DFT results

Mg/Si co-doped zinc-blende Al0.67Sc0.33N (2.08% Mg and 2.08% Si, as fractions of cation sites), zero stress, one Al30Sc16SiMgN48 special quasirandom structure (SQS) | LDA (remark: not checked against measurements) | total energy difference with respect to the wurtzite phase: 103.7 meV per formula unit
diffusion of the pair of substitutional As and a vacancy on Si sites along the coincidence interface of tetragonal MoSi2(110) with Si-terminated 3C-SiC(111), 4:9 coincidence cell, rotation angle 0.1°, SiC strained by -2% and -2.3% | PBEsol (remark: the same calculation in r2SCAN missed its lab check; an idealized interface) | migration energy along [-111]: 1.51 eV | migration energy in the plane, orthogonal to [-111]: 1.51 eV | minimum migration barrier over directions, relative to the bulk value: 0.60 eV | migration barrier in the easiest direction minus the bulk's, plus the segregation energy: -0.21 eV